Computed values

r2SCAN+rVV10 predicts that the Ta(110)/KCl(110) (rock salt type) interface has a film–substrate separation of 1.98 Å.
r2SCAN+rVV10 predicts that the Sr(111)/HfC(110) (rock salt type) interface has a film–substrate separation of 2.02 Å.
r2SCAN+rVV10 predicts that the Zn(0001)/Sr-terminated SrZrO3(101) (orthorhombic perovskite type) interface has a film–substrate separation of 2.65 Å.
r2SCAN+rVV10 gives the Ru(0001)/La2SiO5(−101) (X1 oxyorthosilicate type) interface a film–substrate separation of 2.05 Å.
r2SCAN+rVV10 gives the Sb(0001)/ZrSiO4(101) (zircon type) interface a film–substrate separation of 2.83 Å.
r2SCAN+rVV10 gives the Al3Sc(111)/LaScO3(100) (orthorhombic perovskite type) interface a film–substrate separation of 1.63 Å.
r2SCAN+rVV10 predicts that the Fe(110)/Ga2O3(01−12) (corundum structure) interface has a film–substrate separation of 1.70 Å.
r2SCAN+rVV10 gives the Ta(110)/TiO2(001) (anatase structure) interface a film–substrate separation of 1.17 Å.
r2SCAN+rVV10 predicts that the NiAl(110)/Al2O3(01−12) (corundum structure) interface has a film–substrate separation of 1.99 Å.
r2SCAN+rVV10 gives the Au(001)/Ga2O3(0001) (corundum structure) interface a film–substrate separation of 2.13 Å.
r2SCAN+rVV10 predicts that the AgMg(110)/VC(110) (rock salt type) interface has a film–substrate separation of 1.90 Å.
r2SCAN+rVV10 gives the Cd(0001)/SrHfO3(001) (orthorhombic perovskite type) interface a film–substrate separation of 2.48 Å.
r2SCAN+rVV10 predicts that the Bi(0001)/ZrO2-terminated BaZrO3(001) (cubic perovskite type) interface has a film–substrate separation of 3.15 Å.
r2SCAN+rVV10 predicts that the Pd(001)/Sr-terminated SrSnO3(010) (orthorhombic perovskite type) interface has a film–substrate separation of 2.34 Å.
r2SCAN+rVV10 gives the Mo(110)/Li3PO4(010) (lithiophosphate type) interface a film–substrate separation of 2.45 Å.
r2SCAN+rVV10 gives the Pt(111)/TiO2-terminated SrTiO3(001) (cubic perovskite type) interface a film–substrate separation of 2.24 Å.
r2SCAN+rVV10 predicts that the Au(001)/SnO2(101) (rutile type) interface has a film–substrate separation of 1.94 Å.
r2SCAN+rVV10 gives Ag(001) on Hf-ended SrHfO3(010) (orthorhombic perovskite structure) a film–substrate separation of 2.34 Å.
r2SCAN+rVV10 gives Ag(111) on LaOCl(001) (matlockite structure) a film–substrate separation of 2.96 Å.
r2SCAN+rVV10 gives the Cr(110)/AlF3(11−20) (rhombohedral trifluoride type) interface a film–substrate separation of 1.74 Å.
r2SCAN+rVV10 predicts that Ga(010) on YVO4(110) (zircon structure) has a film–substrate separation of 1.54 Å.
r2SCAN+rVV10 gives the Fe(110)/CaO(001) (rock salt type) interface a film–substrate separation of 2.45 Å.
r2SCAN+rVV10 predicts that Ir(001) on Al2O3(01−12) (corundum structure) has a film–substrate separation of 2.05 Å.
r2SCAN+rVV10 gives the Cr(110)/CaO(110) (rock salt type) interface a film–substrate separation of 2.10 Å.
r2SCAN+rVV10 gives the Ni(001)/BeO(10−10) (wurtzite type) interface a film–substrate separation of 2.05 Å.
r2SCAN+rVV10 gives the Ni(111)/La2SiO5(100) (X1 oxyorthosilicate type) interface a film–substrate separation of 2.08 Å.
r2SCAN+rVV10 gives the NiAl(110)/Hf-terminated SrHfO3(101) (orthorhombic perovskite type) interface a film–substrate separation of 2.09 Å.
r2SCAN+rVV10 gives Ta(110) on HfO2(001) (baddeleyite structure) a film–substrate separation of 1.43 Å.
r2SCAN+rVV10 predicts that the CuPd(110)/SrF2(110) (fluorite type) interface has a film–substrate separation of 2.47 Å.
r2SCAN+rVV10 predicts that the Mo(110)/Al2O3(0001) (corundum structure) interface has a film–substrate separation of 2.21 Å.
r2SCAN+rVV10 predicts that Pd(111) on NaTaO3(001) (orthorhombic perovskite structure) has a film–substrate separation of 1.97 Å.
r2SCAN+rVV10 gives the RuAl(110)/LaScO3(100) (orthorhombic perovskite type) interface a film–substrate separation of 1.44 Å.